With SevenNet-l3i5+D3(BJ) (machine-learned potential), we obtain for the point defect P_Se (site 1 of 3) in ordered WS0.5Se1.5 [Pmm2, #25] (1 of 12 replaced) a substitution energy of 0.42 eV.

Calculations on the point defect Zn_Ni in Au3Ni [C2/m, #12] (1 of 8 replaced) with BEEF-vdW (remark: doubtful: it includes the strain energy of another functional's geometry) yield a substitution energy of -0.74 eV.